Computed values

CsCl-type FeSi was studied in revPBE (remark: doubtful: it includes the strain energy of another functional's geometry), where its total energy with respect to the P213 structure equals 30.61 meV per atom.
CsCl-type CoSi was studied in TPSS (remark: doubtful: it includes the strain energy of another functional's geometry), where its total energy with respect to the P213 structure equals 176.1 meV per atom.